Computed values

[PBEsol] LaGaB2O6 (R-3), keeping the YGaB2O6 lattice (remark: doubtful): hole mass (harmonic mean over directions) = 2.171 m_e
[rev-vdW-DF2] Ga2TeSe (P3m1) (remark: doubtful: the gap is so narrow that the bands may be inverted): hole mass (harmonic mean over directions) = 0.093 m_e
[rev-vdW-DF2] SrCaHf2O6 (P4/mmm) (remark: doubtful): hole mass (harmonic mean over directions) = 1.250 m_e
[PBEsol] Sn3As4 (P-43m), at a pressure of 1 GPa: hole mass (harmonic mean over directions) = 0.339 m_e